| formula | space group | system | theory | theoretical smallest valence-to-conduction band gap at the same k-point [eV] |
|---|---|---|---|---|
| InScN2 | R-3m, rhombohedral | under 6 GPa | revTPSS | 2.598 |
| Cd2Mg2KP3 | R-3m, rhombohedral | - | r2SCAN0 | 2.364 |